Calculated properties

Sc<sub>2</sub>InGaO<sub>6</sub> (R3, #146), R3 ordering, 33% unlike pairs / DFT-r2SCAN / total energy with respect to the R-3 configuration with 67% unlike-atom pairs: -2.607 meV atom⁻¹
BaGa<sub>2</sub>GeO<sub>6</sub> (R3, #146), R3 ordering, 67% unlike pairs / DFT-PBEsol / total energy with respect to the R-3 configuration with 67% unlike-atom pairs: 3.527 meV atom⁻¹